{"compound": "Al2 Au5", "space_group": "C2/c", "method": "SCAN", "remark": "doubtful: it includes the strain energy of another functional's geometry", "formation energy [eV/atom]": -0.39}
{"compound": "Au5 Fe3", "space_group": "Cmmm", "method": "r2SCAN meta-GGA", "formation energy [eV/atom]": 0.12}
{"compound": "Pd3Pt3NiSn", "space_group": "Amm2", "method": "MS-PBEl", "remark": "doubtful: it includes the strain energy of another functional's geometry", "formation energy [eV/atom]": -0.22}
{"compound": "Al1 Co1 Ni1 Ti1", "space_group": "P4222", "method": "MACE-MPA-0 (machine-learned potential)", "formation energy [eV/atom]": -0.51}
{"compound": "Hf2Co2Zn", "space_group": "P4/mbm", "method": "MS0", "remark": "doubtful: it includes the strain energy of another functional's geometry", "formation energy [eV/atom]": -0.32}
{"compound": "Mg1 Se2", "space_group": "P63/mmc", "method": "DFT-LDA", "remark": "doubtful: the cell's symmetry or starting geometry may have kept it from a lower structure", "formation energy [eV/atom]": -0.34}
{"compound": "B2 Ni3", "space_group": "Imma", "method": "DFT (PBEsol)", "formation energy [eV/atom]": -0.03}
{"compound": "F3 H1 Li4", "space_group": "Pm-3m", "method": "DFT-LDA", "formation energy [eV/atom]": -2.46}